Simulation summary

La7Pd3 (#186) | r2SCAN meta-GGA | ΔEf -0.54 eV per atom
HoIrSn (#189) | r2SCAN meta-GGA | ΔEf -0.94 eV per atom
stannite CZSiS | r2SCAN+rVV10 | ΔEf -0.68 eV per atom
AgHg2InTe4 (#82) | r2SCAN+rVV10 | ΔEf -0.24 eV per atom
CrS32Y16Zn7 (#215) | r2SCANh | ΔEf -1.98 eV per atom
In17Mo3O36W (#1) | r2SCAN meta-GGA | ΔEf -1.88 eV per atom
double perovskite CuIrO6Sr2 | r2SCAN+U | ΔEf -1.90 eV per atom
potassium tetrasilicate (#2) | HSE06 hybrid DFT | ΔEf -2.75 eV per atom [lab value: formation enthalpy -4315.8 kJ/mol (triclinic, 298 K)]